| Compound | Theory | Electronic DOS in a window of about ±0.2 eV centered on the Fermi energy [states/eV per atom] | Spin polarization near EF [%] | Largest atomic spin magnetic moment [μB] |
|---|---|---|---|---|
| stannite SnMnCu2Se4 | GGA-PBE | 0.190 | 9.06 | 4.573 |